DFT results

SnICl in P21/c | rev-vdW-DF2 | V/N 32 Å³ per atom